Calculated properties

Compound  Case  Method  Remark  Initial-state ΔBE(Ga 1s) vs. the Ga mean in the defect-free film [eV]  Defect-induced initial-state shift in the Ga 1s binding energy of the same atom [eV]
amorphous In-Ga-Zn oxide (In:Ga:Zn = 1:4:1)  Ga atom (bonded to 4 O; 3.05 Å from the defect) at an O vacancy with one H 2.5 Å away (charge +1; as H on metal; the missing O was bonded to 3 Ga; the metals nearest to the vacant site are Ga at 1.8 Å, Ga at 2.2 Å, Ga at 2.3 Å, Zn at 2.8 Å and Ga at 3.1 Å)  DFT (r2SCAN)  not checked against measurements; a learned potential made the glass; without the cell's charged background, about 0.2 eV higher per unit of positive charge; with the core hole its sign may differ  0.07  -0.26
amorphous Ga2O3  Ga atom (bonded to 5 O; 3.83 Å from the defect) at an O vacancy (charge 0; the missing O was bonded to 3 Ga; nearest metals Ga at 1.4 Å, Ga at 1.8 Å, Ga at 2.2 Å, Ga at 2.8 Å and Ga at 3.0 Å)  DFT (r2SCAN)  not checked against measurements; a learned potential made the glass; with the core hole its sign may differ  0.07  0.04
a-In-Ga-O (cation ratio In:Ga = 1:5)  Ga atom (bonded to 6 O; to 5 O without the defect; 2.62 Å from the defect) at an O vacancy holding two H (charge +2; as one H on metal and a hydroxyl; the missing O was bonded to 1 In and 2 Ga; nearest metals Ga at 1.8 Å, Ga at 1.9 Å, In at 2.5 Å, Ga at 3.2 Å and Ga at 3.6 Å)  DFT (r2SCAN)  not checked against measurements; a learned potential made the glass; without the cell's charged background, about 0.2 eV higher per unit of positive charge; with the core hole its sign may differ  -0.23  0.23
non-crystalline In–Ga–Zn oxide with [In]:[Ga]:[Zn] = 1:3:2  Ga atom (bonded to 4 O; 3.96 Å from the defect) at an O vacancy (charge +2; the missing O was bonded to 1 In and 2 Ga; nearest metals Ga at 2.4 Å, In at 2.5 Å, Ga at 2.5 Å, Zn at 2.9 Å and Zn at 3.3 Å)  DFT (r2SCAN)  not checked against measurements; a learned potential made the glass; without the cell's charged background, about 0.2 eV higher per unit of positive charge; with the core hole its sign may differ  -0.22  -0.27